First-principles data

With rev-vdW-DF2, we obtain for solid Ti(C13H14)(OMe)(Me) (C13H14 has SMILES CC(C)(c1ccc[cH-]1)c1ccc[cH-]1) (molecular crystal, space group P21/c, 4 formula units per primitive cell, hypothetical packing copied from the Zr analogue) (remark: this method missed its lab check on differences between like compounds; this functional's sublimation energies depend on the pseudopotentials) a static sublimation energy without vibrational contributions of 112.6 kJ/mol, an enthalpy of sublimation at 298 K, estimated as the static sublimation energy minus 2RT of 107.6 kJ/mol, a ΔE (crystal → unrelaxed gas-phase molecules) of 116.7 kJ/mol and a molecular relaxation energy (gas-phase minimum minus isolated molecule at its crystal geometry) of -4.1 kJ/mol.